DFT results

According to HSE06, Re on Hf's site in monoclinic HfO2 (space group P21/c) (net spin 0 μB at charge +3 and 1 μB at charge +2) (remark: the host also self-traps holes; such energies were too low in their lab check) has a vertical emission energy if radiative (hole capture at charge +2) of 0.36 eV and a vertical photoionization energy (hole release from charge +3) of 2.15 eV.